{"formula": "amorphous In-Ga-Zn-O (In:Ga:Zn = 3:1:1)", "case": "Zn atom (bonded to 4 O; to 5 O without the defect; 2.53 Å from the defect) at an O vacancy with one H 3.4 Å away (charge -1; as H on metal; the missing O was bonded to 2 In, 1 Ga and 1 Zn; the metals nearest to the vacant site are In at 1.9 Å, In at 1.9 Å, In at 2.5 Å, Zn at 2.5 Å and Ga at 3.3 Å)", "xc": "LAK on r2SCAN geometries", "remark": "such values missed their lab check; a learned potential made the glass; metals trap two of the electrons, and in HSE06 such forms are almost never as stable as charge +1", "C_Q(⁶⁷Zn) [MHz]": 34.6}
{"formula": "amorphous In-Zn-O with In:Zn = 1:3", "case": "Zn atom (bonded to 4 O at 1.89 to 2.08 Å) (the lower in coupling of 2 such), defect-free, quenched sample 6", "xc": "r2SCAN with semicore states", "remark": "such values missed their lab check; a learned potential made the glass", "C_Q(⁶⁷Zn) [MHz]": -25.3}